Calculated properties

r²SCAN run on rhombohedral Ga2CuCa3P3S in R3m, rhombohedral, elements: metals finished: lowest E_f (antisite pair) = 1.53 eV